Calculated properties

Task: estimate the GGA-PBE result for hexagonal Ga2AgZr6 (space group #189).
Answer: density of states within about 0.2 eV of the Fermi level 1.056 states/eV per atom